Simulation summary

## trigonal CaMgAsI (P-3m1)
HSE06 results
volume: 31 Å³/atom

## hexagonal Sc$_{7}$Si$_{3}$ (P6$_{3}$mc)
r2SCAN results
density: 3.13 g/cm³
energy above competing phases: 53 meV/atom
cohesive energy: 4.81 eV/atom
states at Fermi level: 0.63 per eV per atom

## BeGa2GeN4 (Pmn21)
r2SCAN results
volume: 10 Å³/atom

## Co2P-type MnFeP
r2SCAN results
lead of the best altermagnetic order over the best other: -14.8 meV per magnetic atom